Q: What does PBE+D3(BJ) give for BiSbSe3 (Pnma, orthorhombic)?
A: The calculated direct band gap is 0.962 eV.